amorphous Zr58Bi19Ti16Hf7 oxide by r2SCAN+rVV10 (remark: a learned potential made the glass; this method failed its lab check; its conductivities tend to be low) → vibrational thermal conductivity at 100 K in the Allen–Feldman model 0.404 W/m-K, vibrational thermal conductivity at 150 K in the Allen–Feldman model 0.582 W/m-K, vibrational thermal conductivity at 200 K in the Allen–Feldman model 0.712 W/m-K, vibrational thermal conductivity at 250 K in the Allen–Feldman model 0.802 W/m-K, vibrational thermal conductivity at 400 K in the Allen–Feldman model 0.945 W/m-K, vibrational thermal conductivity at 500 K in the Allen–Feldman model 0.988 W/m-K
a-As22Sb39Te39 by r2SCAN+rVV10 (remark: a learned potential made the glass; this method failed its lab check; its conductivities tend to be low) → vibrational thermal conductivity at 600 K in the Allen–Feldman model 0.159 W/m-K
a-Ge25Sb20Si7Te48 by r2SCAN+rVV10 (remark: a learned potential made the glass; this method failed its lab check; its conductivities tend to be low) → vibrational thermal conductivity at 100 K in the Allen–Feldman model 0.133 W/m-K, vibrational thermal conductivity at 150 K in the Allen–Feldman model 0.138 W/m-K, vibrational thermal conductivity at 200 K in the Allen–Feldman model 0.140 W/m-K, vibrational thermal conductivity at 250 K in the Allen–Feldman model 0.141 W/m-K, vibrational thermal conductivity at 400 K in the Allen–Feldman model 0.142 W/m-K, vibrational thermal conductivity at 500 K in the Allen–Feldman model 0.143 W/m-K
a-Al0.64La0.18Y0.18O1.5 by r2SCAN+rVV10 (remark: a learned potential made the glass; this method failed its lab check; its conductivities tend to be low) → vibrational thermal conductivity at 600 K in the Allen–Feldman model 1.10 W/m-K
a-As28Ge41Te31 by r2SCAN+rVV10 (remark: a learned potential made the glass; this method failed its lab check; its conductivities tend to be low) → vibrational thermal conductivity at 100 K in the Allen–Feldman model 0.163 W/m-K, vibrational thermal conductivity at 150 K in the Allen–Feldman model 0.173 W/m-K, vibrational thermal conductivity at 200 K in the Allen–Feldman model 0.177 W/m-K, vibrational thermal conductivity at 250 K in the Allen–Feldman model 0.179 W/m-K, vibrational thermal conductivity at 400 K in the Allen–Feldman model 0.181 W/m-K, vibrational thermal conductivity at 500 K in the Allen–Feldman model 0.182 W/m-K
a-Si0.74Al0.26OxNy (N/(N+O) = 0.37) by r2SCAN+rVV10 (remark: a learned potential made the glass; this method failed its lab check; its conductivities tend to be low) → vibrational thermal conductivity at 600 K in the Allen–Feldman model 1.46 W/m-K
a-La0.5Hf0.2Y0.16Ta0.14O1.74 by r2SCAN+rVV10 (remark: a learned potential made the glass; this method failed its lab check; its conductivities tend to be low) → vibrational thermal conductivity at 600 K in the Allen–Feldman model 0.842 W/m-K
a-Sn0.53Zn0.47O1.53 by r2SCAN+rVV10 (remark: a learned potential made the glass; this method failed its lab check; its conductivities tend to be low) → vibrational thermal conductivity at 100 K in the Allen–Feldman model 0.453 W/m-K, vibrational thermal conductivity at 150 K in the Allen–Feldman model 0.594 W/m-K, vibrational thermal conductivity at 200 K in the Allen–Feldman model 0.689 W/m-K, vibrational thermal conductivity at 250 K in the Allen–Feldman model 0.755 W/m-K, vibrational thermal conductivity at 400 K in the Allen–Feldman model 0.856 W/m-K, vibrational thermal conductivity at 500 K in the Allen–Feldman model 0.886 W/m-K